* reaction Al(CH3CH(CH2)CH3)(EtCp)* → Al(EtCp)* + CH3CH(CH2)CH3* on Al-terminated RuAl(100): harmonic transition-state theory on rev-vdW-DF2 (remark: this method missed its lab check on barriers) log10 of the forward rate constant in s⁻¹ at 200 °C 5.2, log10 of the forward rate constant in s⁻¹ at 300 °C 6.9, log10 of the forward rate constant in s⁻¹ at 400 °C 8.0, common logarithm of the rate constant of the back reaction in s⁻¹ per site, at 300 °C and unit coverages 9.6
* HfSiO4 (I4_1/amd), oxygen vacancy defect paired with a substitutional lanthanum impurity at the hafnium site, global-minimum configuration found for each charge state: HSE06 hybrid DFT (remark: the supercell may bias an open shell's anisotropy; not checked against measurements) lowest principal value of the elastic dipole tensor for q = -2, EF = E_VBM (positive = expansive) 13.8 eV, middle eigenvalue of the elastic dipole tensor, charge state -2, EF at the valence band maximum (positive for lattice expansion) 23.0 eV, largest principal value of the elastic dipole tensor in charge state -2 with the Fermi level at the VBM (positive for lattice expansion) 28.3 eV
* ZnS (P6_3mc), cleavage along the (0001) plane, wurtzite, cleaved between planes 2.34 Å apart, Zn-terminated on one face and S-terminated on the other: r2SCAN meta-GGA (remark: not checked against measurements; may depend on the slab's thickness) relaxed W_sep (1×1 cell, total for the two surfaces) 3.17 J/m2, unrelaxed work of separation (both surfaces combined) 3.29 J/m2, rigid W_sep per broken bond 2.58 eV
* hydroxylated α-cristobalite SiO2(101) (single silanols, 4.9 OH/nm²), reaction Sn-O-H* + Ti(OMe)4 → Sn-O-Ti(OMe)3* + MeOH (next cycle's ligand exchange; following O-H* + SnCl4 → O-SnCl3* + HCl and then O-SnCl3* + H2O → O-SnCl2(OH)* + HCl and then O-SnCl2(OH)* + H2O → O-SnCl(OH)2* + HCl and then O-SnCl(OH)2* + H2O → O-Sn(OH)3* + HCl; the grafted Sn is bonded to one O and one OH of the surface), simulation cell of area 1.63 nm²: HSE06-D3(BJ)//r2SCAN+rVV10 (remark: not checked against measurements; the starting surface has a lower form) adsorption energy prior to reaction (negative values indicate binding) -1.90 eV, reaction energy from separated reactants to separated products at the most favorable site found -0.88 eV
* the reaction Rh(C2H4)2(acac)* → Rh(C2H4)2* + acac* on Rh(111) precovered with 10.2 O per nm², 1.57 nm² cell, acac: acetylacetonate: optB88-vdW//rev-vdW-DF2 (remark: the same calculation in rev-vdW-DF2 missed its lab check on clean surfaces' barriers) transition-state energy relative to the gas-phase reactant -0.12 eV
* Si-N bond breaking in silicon nitride (modeled by the cluster Si(NHSiH3)F2-NHSiH3) by an aqueous etchant of HF plus HCl, extra explicit H2O: 3, etchant: 1 mol/L, preassociated, mechanism: associative: ωB97M-V/C-PCM//B3LYP-D4 (remark: this method missed its lab check; ωB97M-V's Si-N barriers are far below those from measured etch rates) Δ‡G at 25 °C (greatest increase from the reactants or any preceding local minimum) 60.2 kJ mol⁻¹, log10 of the Eyring rate constant per bond (s⁻¹) at 25 °C and 1 M preassociated etchant 2.2
* fluorine interstitial in the subsurface region of NiSi2(111) (Si-terminated), weakest-bound F at 9.8 atoms/nm² (5/cell), most stable site at 2.58–5.16 Å depth, others still adsorbed: RPBE on rescaled rev-vdW-DF2 geometries (remark: the same calculation in rev-vdW-DF2 missed its lab check on pure metals; reference state: metastable, as a structure with another adatom moved lies lower) energy difference ΔE with respect to F at the surface adsorption site 3.66 eV
* amorphous indium gallium zinc oxide with an atomic ratio of In:Ga:Zn = 1:3:2, In atom (bonded to 6 O at 2.05 to 2.45 Å), no defects, quench #8: HSE06 on r2SCAN geometries (remark: such values missed their lab check, which had only other elements; a learned potential made the glass) C_Q (e²qQ/h) of ¹¹⁵In 269 MHz
* free-standing (0001) La2O3 slab (hexagonal, P-3m1) comprising 4 cation layers, 1 H2O adsorbed per side per 53 Å², (2×2) surface unit cell, indices of the 3.9 × 3.9 × 6.1 Å bulk cell: r2SCAN+rVV10 (remark: not checked against measurements; it may have no barrier to the lower form; only metastable) average cation Bader charge in cation layer 1 from the surface (averaged over both surfaces) 2.09 e, average cation Bader charge in cation layer 2 from the surface (averaged over both surfaces) 2.08 e
* hydroxylated monoclinic-phase HfO2(-111) at 2.3 terminal plus 2.3 bridging OH per nm², reaction O-H* + O-Mg(OH)* → (O)2Mg* + H2O (condensation; following O-H* + MgCp2 → O-Mg(C5H5)* + CpH and then O-Mg(C5H5)* + H2O → O-Mg(OH)* + CpH; the grafted Mg is bonded to two O and one OH of the surface), simulation cell of area 1.31 nm²: transition-state theory on rev-vdW-DF2//r2SCAN+rVV10 (remark: not checked against measurements; the products lie above the transition state) lg(k/s⁻¹) for passage through the transition state at 100 °C -2.5, lg(k/s⁻¹) for passage through the transition state at 200 °C 0.9, lg(k/s⁻¹) for passage through the transition state at 300 °C 3.1, lg(k/s⁻¹) for passage through the transition state at 400 °C 4.7
* loss of one F atom from adsorbed CH3F to the Si/Ti-terminated Ti5Si3(0001) surface, leaving CH3* and F*: rev-vdW-DF2 (remark: not checked against measurements; the program warned about an electronic state) energy of reaction with all species adsorbed separately -3.89 eV
* MoO2Cl2 adsorbed on Si-terminated Mo3Si(110) precovered with 16.3 O per nm², A = 1.35 nm²: RPBE//rev-vdW-DF2 (remark: the same calculation in rev-vdW-DF2 missed its lab check on clean surfaces; the surface itself rearranges; the layer rearranges into a higher form than its reference, and a lower one may exist; an adsorbed state may be short-lived; it may split as it lands; the layer has a lower arrangement that the search missed; the search may have missed a lower arrangement of the layer; may include a further rebuilding of the surface) adsorption energy E_ads (negative = bound) -1.60 eV
* wurtzite-type AlN with beryllium substituted on 4.17% and titanium on 4.17% of the cation sites, 0 GPa, Al44Be2Ti2N48 quasirandom supercell, single configuration: DFT-LDA (remark: the same calculation in r2SCAN+rVV10 missed its lab check) optical dielectric constant normal to the c-axis 4.66, high-frequency dielectric constant parallel to the c axis 4.95
* ordered Hf0.5Zr0.5O2 (P-1), substitutional barium impurity at the hafnium site, ordered alloy: r2SCAN with HSE06 band edges + a polaron self-interaction correction (remark: a charge may not be stable; such peaks were too low in GaN) emission peak energy for radiative electron capture in charge state -1 2.46 eV
* reaction Pt(CH3)2(Cp)* → Pt(CH3)2* + (Cp)* on Pt(111): harmonic transition-state theory on rev-vdW-DF2 (remark: this method missed its lab check on barriers; an adsorbate's ring lies on the surface, and has nearly left its metal) log10 of the forward rate constant in s⁻¹ at 200 °C 9.6, log10 of the forward rate constant in s⁻¹ at 300 °C 10.4, log10 of the forward rate constant in s⁻¹ at 400 °C 10.9
* beta-Si3N4 (P63/m), K on Si's site, charge -3, K relaxed off the site, like an interstitial beside a vacancy, no free-carrier scattering, averaged over directions: PBEsol (partly with r2SCAN force constants) + T-matrix and Boltzmann transport (remark: the same calculation in r2SCAN missed its lab check on dopants that give free carriers; the defect's scattering is probably a little low; this method makes the pure crystal's conductivity far too high; a defect's relative effect may be much too large; rough, as a distortion around the defect is nearly unstable) defect density threshold for 10% suppression of κph at T = 300 K 4.3e+18 cm⁻³, defect density threshold for 50% suppression of κph at T = 300 K 5.4e+19 cm⁻³
* H2O adsorbate on Ir(111) precovered with ethylcyclopentadienyl at an areal density of 1.9 nm⁻², A = 1.61 nm²: optB88-vdW//rev-vdW-DF2 (remark: the same calculation in rev-vdW-DF2 missed its lab check on clean surfaces) adsorption energy E_ads (negative = bound) -0.54 eV
* monoclinic ZrO2 (P2_1/c), substitutional hafnium impurity at the zirconium site paired with a substitutional carbon impurity at the oxygen site, charge -1, spin 1/2, on the O site with 4 Zr at a mean 2.21 Å, about C1 symmetry, nucleus: Zr with 6 O at 2.06 to 2.33 Å and 1 C at 2.19 Å, 2.19 Å from the atom with the most spin: DD-PBE0 on HSE06 geometries (remark: this charge is never the stable one; the isotropic part is numerically unsure by about 3 MHz; the isotropic part lacks core polarization) a_iso(⁹¹Zr) -35.3 MHz
* sixth transition state in the aqueous cleavage of the Si-O bond of SiF3-OAl(OH)3⁻ (a cluster model of a silicate of Al) by water, 3 further explicit waters, in pure water, associative path; at this point: Si-O breaks: ωB97M-V/SMD//B3LYP-D4 Wiberg bond order between the central Si and the leaving O 0.11, partial charge on the central Si from IAO population analysis 1.98 e, IAO charge on the leaving O -0.94 e
* amorphous InGaZnO4 of low density (5.24 g/cm³), O atom (bonded to 1 In and 2 Zn; 3.94 Å from the defect) at an O vacancy (charge +2; the missing O was bonded to 1 In, 1 Ga and 1 Zn; nearest metals Zn at 1.8 Å, In at 2.3 Å, Ga at 2.5 Å, Ga at 3.5 Å and In at 4.0 Å): r2SCAN meta-GGA (remark: such values missed their lab check; a learned potential made the glass; includes a lasting rearrangement of the glass) ¹⁷O quadrupole coupling C_Q (eQV_zz/h) 5.55 MHz, quadrupole asymmetry parameter η 0.84
* 4H-SiC(11-20), clean before adsorbing 1.9 I nm⁻², removal of one surface atom as SiI(g), cell area 1.07 nm²: RPBE//r2SCAN+rVV10 (remark: not checked against measurements; an upper bound) energy of removal at the most favourable site found, using surface ligands where any are needed 7.17 eV
* Si3N4/Al0.25Ga0.75N stack with interfaces on the polar Al0.25Ga0.75N faces, N atom (bonded to 2 Si at 1.72 to 1.77 Å and 1 Ga at 1.91 Å; 2.9 Å from the defect's centre; 1.1 Å into the amorphous Si3N4 from the interface at the metal face (0001) of Al0.25Ga0.75N) at an N dangling bond (backed by two Si and one Al) with Se in place of the N (charge +1; spin moment 1 μB; 1.4 Å into the amorphous Si3N4 from the interface at the metal face (0001) of Al0.25Ga0.75N) in a stack: HSE06 hybrid DFT (remark: one small model of the interface; its carriers may lie in a trap of the stack's own) IAO-derived net atomic charge q(N) in the ground state -0.86 e
* the reaction Mo(CH2CHCH2)4* → Mo(CH2CHCH2)3(CH2CHCH)* + H* on Mo(110) precovered with 11.4 H per nm², 1.75 nm² cell: RPBE//rev-vdW-DF2 (remark: any barrier to entering the layer is left out) transition-state energy relative to the gas-phase reactant 1.13 eV
* reaction CpH* → (Cp)* + H* on Al/Cu-terminated η2-CuAl(001) (axes b < c < a): rev-vdW-DF2 dTS(C-H), breaking bond 1.70 angstrom, imaginary frequency of the transition state (magnitude, rigid slab) 644 1/cm, net adsorbate charge at the transition state from Bader analysis -1.45 e, change in forward activation energy on including zero-point energy -0.17 eV